formula, method, remark, result
Ta2C on H-terminated diamond(111), r2SCAN with HSE06 band edges, this method failed its lab check, electron barrier 3.20 eV; hole barrier 2.10 eV
tetragonal MoB(001) contact to orthorhombic RuSb₂(101), r2SCAN+rVV10 with HSE06 band edges, this method failed a lab check: a barrier's change between two metals on one substrate, electron barrier 0.46 eV; hole barrier 0.06 eV
As(011̄2)–1L-PtS₂ interface, r2SCAN+rVV10 with HSE06 band edges, "this method failed a lab check: a barrier's change between two contacts, against spectra", electron barrier 0.59 eV; hole barrier 2.06 eV
Fe(110) on LiNbO₃(112̄0), r2SCAN+rVV10 with HSE06 band edges, -, electron barrier 0.96 eV
TiAl(101) on ZrO2(−111) (baddeleyite structure), r2SCAN+rVV10 with HSE06 band edges, -, electron barrier 1.20 eV
cubic ScAl₃(100) contact to monoclinic In₆S₇(101), r2SCAN+rVV10 with HSE06 band edges, this method failed a lab check: a barrier's change between two metals on one substrate, electron barrier 0.20 eV; hole barrier 0.50 eV
P21/m TaSe3(001) on I41/a SrMoO4(101), r2SCAN+rVV10 with HSE06 band edges, this method failed a lab check: a barrier's change between two metals on one substrate, electron barrier 3.73 eV; hole barrier 1.45 eV
PdGa₅/SiGe(110), r2SCAN with HSE06 band edges, this method failed its lab check, electron barrier 0.89 eV; hole barrier 0.15 eV